Calculated properties

Co diffusion along the Σ13 (320)[001] symmetric tilt grain boundary in fcc Cu / r2SCAN meta-GGA (remark: this method missed its lab check) / diffusion barrier of the Co_CuV_Cu pair along [001]: 0.57 eV / Co interstitial/interstitialcy migration energy, [001] direction: 0.83 eV